Calculated properties

With harmonic transition-state theory on r²SCAN+rVV10//rev-vdW-DF2, we obtain for the reaction CH3CHCH2N(CH3)CH3* → CH3N(CH3)CH2CHCH2* + H* on Al-terminated Ni2Al3(10-11) (remark: the same calculation in rev-vdW-DF2 missed its lab check on barriers; the barrier may be too low, as DFT didn't follow the whole path) a base-10 logarithm of the forward reaction rate constant in s⁻¹ at 200 °C of -2.8, a base-10 logarithm of the forward reaction rate constant in s⁻¹ at 300 °C of 0.0, a base-10 logarithm of the forward reaction rate constant in s⁻¹ at 400 °C of 1.9 and a log10 of the reverse reaction rate per site in s⁻¹ at unit coverages and 300 °C of -2.3.
Calculations on N on O's site next to a vacancy of Ga in β-Ga2O3 (space group C2/m) (on the Ga site with 4 O neighbours at a mean 1.84 Å and the O site with 3 Ga neighbours at a mean 1.87 Å, net spin 0 μB at charge -2 and 1 μB at charge -3) with HISS (remark: one charge is never the lowest (negative U); a lower electronic state was found; the pair isn't bound at some charges; the host also self-traps holes; such values missed their lab check) yield a vertical optical emission energy, defect to valence band, charge -3 before capture of 0.95 eV.
Calculations on an O atom (bonded to 1 In and 3 Zn at 1.94 to 2.10 Å) in amorphous In-Zn oxide (In:Zn = 5:1) (defect-free, quenched sample 6) with r²SCAN with semicore states (remark: such values missed their lab check; a learned potential made the glass) yield a C_Q(¹⁷O) of 1.45 MHz.
With r²SCAN+rVV10, we obtain for the band of the Si-H stretch of SiH bonded to three Si (one mode per cell) at the reacting site before the step Cl* + H* → HCl(g) (at the two atoms of one dimer (Si-Cl and Si-H)) on otherwise clean Si0.75Ge0.25(001)-2×1 (2.4 nm² per periodic cell) (remark: not checked against measurements) an IR intensity per cell with the field normal to the surface of 12 km/mol.